DFT results

SiC (P6$_3$mc), 4H phase, compressed in the [2-1-10] direction, lateral and shear stresses relaxed by DFT (r2SCAN) (remark: past the first instability in r2SCAN) → Si-C bond length (most elongated or least shortened bond) under a compressive strain of 18% 1.845 Å, Si-C bond length (most elongated or least shortened bond) under a compressive strain of 20% 1.842 Å, Si-C bond length (most elongated or least shortened bond) under a compressive strain of 21% 1.841 Å, Si-C bond length (most elongated or least shortened bond) under a compressive strain of 22% 1.845 Å
Si (Fd-3m), ordered alloy with C substituting for 1 of 32 Si atoms, Si$_{31}$C (I-43m), uncharged cell, stretched in the [111] direction with all other strains free to relax by DFT (r2SCAN) (remark: past the peak, where the crystal may have given way) → d(Si–C) of the most stretched bond at tensile strain ε = 13.1% 3.378 Å